At the r2SCAN level, SrScRhS4 (P21/c) shows a crystallographic density D_x of 4.33 g/cm3, a decomposition energy (negative if stable) of 75 meV per atom and a cohesive energy of 4.95 eV/atom.

At the r2SCAN+rVV10 level, GaSn2Sb (P-421m) shows a crystallographic density D_x of 5.63 g/cm3, a cohesive energy of 3.26 eV/atom and an electronic density of states at the Fermi level N(E_F) of 0.005 per eV per atom.

At the r2SCAN level, CsMn₂SbBr₂ (P-4m2) shows a crystallographic density D_x of 4.31 g/cm3, a decomposition energy (negative if stable) of 215 meV per atom and a cohesive energy of 2.94 eV/atom.

At the r2SCAN+rVV10 level, YReNSeF₂ (P-1) shows a crystallographic density D_x of 6.88 g/cm3, a decomposition energy (negative if stable) of 97 meV per atom and a cohesive energy of 5.92 eV/atom.

According to r2SCAN, FeVS₃ (R3c) has a crystallographic density D_x of 3.94 g/cm3, a decomposition energy (negative if stable) of 81 meV per atom, a cohesive energy of 4.44 eV/atom and an electronic density of states at the Fermi level N(E_F) of 0.14 per eV per atom.

At the r2SCAN level, Ga₄Ru₃O₁₂ (P2₁/c) shows a crystallographic density D_x of 6.74 g/cm3, a cohesive energy of 5.01 eV/atom and an electronic density of states at the Fermi level N(E_F) of 0.197 per eV per atom.

According to r2SCAN+rVV10, BiMnRhSe₄ (Pnma) has a crystallographic density D_x of 7.45 g/cm3, a decomposition energy (negative if stable) of 16 meV per atom and a cohesive energy of 3.83 eV/atom.

At the r2SCAN level, CaPtGa₂O₅ (P2₁/m) shows a crystallographic density D_x of 7.08 g/cm3, a decomposition energy (negative if stable) of 147 meV per atom and a cohesive energy of 4.96 eV/atom.

At the r2SCAN+rVV10 level, Rh₂ZrS₅ (P-1) shows a crystallographic density D_x of 4.94 g/cm3, a decomposition energy (negative if stable) of 202 meV per atom and a cohesive energy of 5.00 eV/atom.

At the r2SCAN level, Mg₃MoN₄ (P1) shows a crystallographic density D_x of 4.57 g/cm3 and a cohesive energy of 4.64 eV/atom.

According to r2SCAN, MoRe₃C₂ (P-6m2) has a crystallographic density D_x of 16.09 g/cm3, a cohesive energy of 7.34 eV/atom and an electronic density of states at the Fermi level N(E_F) of 0.26 per eV per atom.

According to r2SCAN+rVV10, InAlNbSe5 (C2) has a crystallographic density D_x of 4.97 g/cm3, a decomposition energy (negative if stable) of 50 meV per atom and a cohesive energy of 4.19 eV/atom.

At the r2SCAN level, WMoN4 (Pc) (no spin) shows a crystallographic density D_x of 9.92 g/cm3, a cohesive energy of 5.61 eV/atom and an electronic density of states at the Fermi level N(E_F) of 0.298 per eV per atom.

At the r2SCAN+U level, CoMn₂O₅ (Cmcm) shows a crystallographic density D_x of 4.87 g/cm3, a decomposition energy (negative if stable) of 235 meV per atom and an electronic density of states at the Fermi level N(E_F) of 0.35 per eV per atom.

At the r2SCAN+rVV10 level, ordered BaZr₀.₇₅Ti₀.₂₅B₂O₆ (R-3c) shows a crystallographic density D_x of 4.39 g/cm3, a decomposition energy (negative if stable) of 6 meV per atom and a cohesive energy of 6.95 eV/atom.

At the r2SCAN level, pyrochlore cadmium osmate shows a crystallographic density D_x of 8.99 g/cm3, a decomposition energy (negative if stable) of -87 meV per atom and a cohesive energy of 4.72 eV/atom.

At the r2SCAN+rVV10 level, Ni₃GaAs₃ (R-3m) shows a crystallographic density D_x of 7.85 g/cm3, a decomposition energy (negative if stable) of 253 meV per atom, a cohesive energy of 3.95 eV/atom and an electronic density of states at the Fermi level N(E_F) of 0.54 per eV per atom.

According to r2SCAN, MgInSi (P-1) has a crystallographic density D_x of 4.21 g/cm3 and a decomposition energy (negative if stable) of 56 meV per atom.

According to r2SCAN+rVV10, In₂BiSb (Cmmm) has a crystallographic density D_x of 6.08 g/cm3, a decomposition energy (negative if stable) of 80 meV per atom, a cohesive energy of 2.70 eV/atom and an electronic density of states at the Fermi level N(E_F) of 0.00 per eV per atom.

At the r2SCAN+U+rVV10 level, AgCrF₇ (C2/m) shows a crystallographic density D_x of 3.69 g/cm3 and a decomposition energy (negative if stable) of 33 meV per atom.

According to MS2, HfNb3S2 (P4mm) has a crystallographic density D_x of 8.14 g/cm3 and an electronic density of states at the Fermi level N(E_F) of 0.55 per eV per atom.

At the r2SCAN level, TiMn2C2 (P-3m1) shows a crystallographic density D_x of 5.97 g/cm3, a decomposition energy (negative if stable) of 77 meV per atom, a cohesive energy of 5.64 eV/atom and an electronic density of states at the Fermi level N(E_F) of 0.36 per eV per atom.

According to r2SCAN, γ-elemental iron has a crystallographic density D_x of 7.64 g/cm3, a decomposition energy (negative if stable) of 102 meV per atom, a cohesive energy of 4.56 eV/atom and an electronic density of states at the Fermi level N(E_F) of 0.76 per eV per atom. Experimentally, it has a density of 7.65 g/cm³ (γ, fcc, high-temperature phase) and a cohesive energy of 95.2 kcal/mol (γ, standard sublimation enthalpy).

At the r2SCAN+U level, manganese(IV) fluoride (MnF₄) (I4₁md) shows a crystallographic density D_x of 3.81 g/cm3 and a decomposition energy (negative if stable) of -103 meV per atom.